Task: estimate the DD-PBE0 + transition-state theory with r2SCAN prefactors result for H at an interstitial site in low-density amorphous InGaZnO4, ρ = 4.75 g cm⁻³ (168-atom sample no. 5) (remark: a learned potential made the glass; the activation energy is too high, to judge by measurements).
Answer: log10 of the defect's diffusivity in cm²/s (at 100 °C, Fermi level at the conduction band minimum, with trapping at charge -1) -29.1, log10 of the defect's diffusivity in cm²/s (at 200 °C, Fermi level at the conduction band minimum, with trapping at charge -1) -23.2, log10 of the defect's diffusivity in cm²/s (at 300 °C, Fermi level at the conduction band minimum, with trapping at charge -1) -19.3 and log10 of the defect's diffusivity in cm²/s (at 400 °C, Fermi level at the conduction band minimum, with trapping at charge -1) -16.6